Computed values

HfZrGe2 (space group P4/mmm, #123) / LDA / formation energy -0.8 eV per atom
SrSb2Cr2O8 (space group R-3) / PBE+U / magnetic moment 0.5 μB per atom
YTaBr7Cl (space group P1, #1), +2.4% biaxial strain in the (100) plane / PBE+D3(BJ) / unit-cell parameter a 6.467 Å / unit-cell edge length b 6.706 Å / cell length c 7.967 Å / D_calc 4.342 g/cm^3 / average nearest-neighbor distance 2.537 Å / shortest Cl–X distance (X in the first shell) 2.402 Å
Ge2CO2 (space group I-4m2), +1% biaxial strain in the (001) plane / LDA / strain-induced change in total energy 1.991 meV atom⁻¹ / direction-averaged in-plane stress σ_ip (positive for tension) 2.839 GPa
scandium sesquitelluride (space group R-3m, #166) / PET-OMAD-S (machine-learned potential) (remark: doubtful: it includes the strain energy of another functional's geometry) / formation energy -1.2 eV per atom
AuCuFe2Sb2 (space group P-4m2, #115) / MACE-MPA-0 (machine-learned potential) / formation energy 0.2 eV per atom
Li2TaPO6 (space group R3, #146) / PBE / average volume per atom 10 A^3/atom
matlockite (PbFCl) / PET-OMat-S (machine-learned potential) (remark: without LO-TO splitting) / ω_max(Γ) 282 cm-1
HfSSe (space group P3m1, #156), +0.75% uniaxial strain along [1-100] / GW (G₀W₀@PBE) / calculated minimum direct energy gap 2.410 eV
TaNbAsP (space group Cm, #8), -1.5% uniaxial strain along [010] / PBEsol / average volume per atom 16 A^3/atom
CsNaCl2 (space group Cmcm) / PBEsol / harmonic mean of the directional hole effective masses 1.395 m0
ZnPb2 (space group I4/mcm, #140) / PET-OMAD-S (machine-learned potential) / formation energy 0.1 eV per atom
Pb2BiVO6 (space group P4/mmm) / PBE (remark: not the ground state) / formation energy -1.3 eV per atom
RuNiBi2 (space group P-3m1), -0.8% biaxial strain in the (0001) plane / PBE / unit-cell parameter a 4.126 Å / cell length c 5.541 Å / D_calc 11.74 g/cm^3 / average nearest-neighbor distance 2.749 Å / shortest Ru–X distance (X in the first shell) 2.769 Å / d_max from Ru to its first coordination shell 2.770 Å
Ti4NbC2N3 (space group R3m, #160) / PET-MAD-S 1.6 (machine-learned potential) / formation energy -1.5 eV per atom
GaAl5N6 (space group Cm, #8) / PBE / unit-cell parameter a 11.49 Å / unit-cell edge length b 3.143 Å / cell length c 7.431 Å / D_calc 3.693 g/cm^3 / average nearest-neighbor distance 1.906 Å / angle β between the conventional lattice vectors a and c 104.7 deg
In2GaAl2P5 (space group Cm, #8), +1.5% biaxial strain in the (100) plane / PBEsol / unit-cell parameter a 13.17 Å / unit-cell edge length b 4.032 Å / cell length c 9.893 Å / D_calc 3.726 g/cm^3 / average nearest-neighbor distance 2.411 Å / shortest In–X distance (X in the first shell) 2.530 Å
Hf3Co4Ni2Si6 (space group Fmmm, #69) / PET-OMat-S (machine-learned potential) / isotropic shear modulus μ (Hill approximation) 87.46 GPa / E_VRH 226.0 GPa / energy relative to the F222 ordering -5.535 meV atom⁻¹ / isotropic Poisson ratio (VRH) 0.292 / v_L (polycrystal) 5.841 km/s / transverse wave speed c_T in a polycrystalline solid 3.166 km/s
HfZr2NbN4 (space group R3m), -1.5% uniaxial strain along [0001] / MACE-MPA-0 (machine-learned potential) / strain-induced change in total energy 2.054 meV atom⁻¹ / uniaxial normal stress (compression negative) -3.696 GPa
CoPdSi2 (space group P21, #4), +3% uniaxial strain along [010] / PBEsol / average volume per atom 12 A^3/atom
wolframite-type scandium orthotantalate, +3% uniaxial strain along [001] / SevenNet-l3i5 (machine-learned potential) / strain-induced change in total energy 6.746 meV atom⁻¹ / uniaxial normal stress (compression negative) 6.133 GPa
InSbSe3 (space group R3m, #160) / PBEsol / average volume per atom 24 A^3/atom
HfZrSi2O8 (space group I-4m2, #119), -3% biaxial strain in the (110) plane / PBE / calculated minimum direct energy gap 5.137 eV
Co3ZnSi5 (space group P3m1, #156), +3.6% biaxial strain in the (0001) plane / r2SCAN (remark: doubtful) / mean density of states in a window of roughly ±0.2 eV centred on E_F 0.515 states/eV per atom